According to scalar-relativistic ωB97M-V, a pair of neutral Ar and V atoms in vacuum (lowest-lying state found, unrestricted orbitals) (remark: unlike r2SCAN's) has a number of unpaired electrons (nα − nβ) at r = 0.25 Å of 1, a number of unpaired electrons (nα − nβ) at r = 1.1 Å of 3, a number of unpaired electrons (nα − nβ) at r = 1.3 Å of 3, a number of unpaired electrons (nα − nβ) at r = 1.4 Å of 3, a number of unpaired electrons (nα − nβ) at r = 1.5 Å of 3 and a number of unpaired electrons (nα − nβ) at r = 1.6 Å of 3. According to r2SCAN, an O atom (bonded to 3 In and 1 Ga at 1.88 to 2.38 Å) in amorphous InGaZnO_x (In/Ga/Zn molar ratio 3/1/1) (quenched, defect-free, sample ID 4) (remark: such values missed their lab check; a learned potential made the glass) has an electric quadrupole coupling constant C_Q of the O-17 nucleus of -3.35 MHz and a η (EFG) of 0.70. According to transition-state theory on optB88-vdW//r2SCAN+rVV10, the reaction Ru(tmm)(CO)3 → Ru(tmm)(CO)2* + CO (Ru(tmm)(CO)3 = tricarbonyl(trimethylenemethane)ruthenium) at a full inhibitor layer of pyridine (bound by pyridine + H* → C5H6N*; 1.4 per nm²), less one molecule per cell, on amorphous TiO2 with 4.1 OH per nm² (1.46 nm² cell, gas at 10 Pa) (remark: not checked against measurements; an unconfirmed saddle; one patch of a glass that a learned potential made; with estimated vibrations) has a base-10 logarithm of the unimolecular rate constant from the adsorbed state in s⁻¹ at 250 °C of -3.4. At the B3LYP-D4/C-PCM level, the solute Si(OH)₃-OSi(OH)₃ in liquid H2O (initial state, bond at the dash not yet attacked) shows a distance between the central Si and the leaving O of 1.624 Å. According to r2SCAN, P on O's site in monoclinic HfO2 (P21/c) (on the O site with 4 Hf neighbours at a mean 2.20 Å, net spin 1 μB at charge +4 and 0 μB at charge +3) (remark: it has rearranged away from the named sites; one charge is never the lowest (negative U); the host also self-traps holes; such barriers missed their lab check, and real ones can be far lower) has a ΔEb for hole capture, q = +3 (classical, from potential energy curves along the configuration coordinate) of 0.01 eV and a nonradiative hole capture barrier in the Marcus approximation, charge state +3 before capture of 0.01 eV. At the rev-vdW-DF2 level, the elementary step Ru(CO)₅* + * → Ru(CO)₄* + CO* on Al-terminated RuAl(100) shows a length of the breaking Ru-C bond in the transition state of 2.49 Å, a rigid-slab imaginary frequency at the first-order saddle point, given as a positive number of 97 cm⁻¹, a transition-state net Bader charge of the adsorbate of -2.17 e and an E_ZPE(TS) − E_ZPE(IS) of -0.03 eV. According to r2SCAN on HSE06 geometries, a boron dopant on a silicon site complexed with an oxygen vacancy in low quartz (silicon dioxide) (q = 0, S = 1/2, approximately C1 symmetry) has an integrated spin density summed over all B sites of 0.02 electrons, an integrated spin density summed over all O sites of 0.26 electrons and an integrated spin density summed over all Si sites of 0.72 electrons. According to transition-state theory on ωB97M-V//r2SCAN+rVV10, the reaction Zn(C2H5)2(g) + H* → ZnC2H5* + C2H6(g) (exchange with a surface group; the molecule's C atom bonds to the surface group's H atom, and the rest of the molecule stays on the surface) at a surface P atom on H-covered, 2×2-reconstructed InP(001) surface (one H atom per surface dimer, 1.39 nm² supercell) (remark: not checked against measurements) has a log10 of the gas-surface reaction rate in s⁻¹ per free site at a reactant gas pressure of 1 Torr and 400 °C of -3.5, a log10 of the gas-surface reaction rate in s⁻¹ per free site at a reactant gas pressure of 1 Torr and 550 °C of -2.7, a log10 of the gas-surface reaction rate in s⁻¹ per free site at a reactant gas pressure of 1 Torr and 700 °C of -2.0, a log10 of the rate constant in s⁻¹ from the adsorbed state at 400 °C of 2.9, a log10 of the rate constant in s⁻¹ from the adsorbed state at 550 °C of 4.7 and a log10 of the rate constant in s⁻¹ from the adsorbed state at 700 °C of 5.9.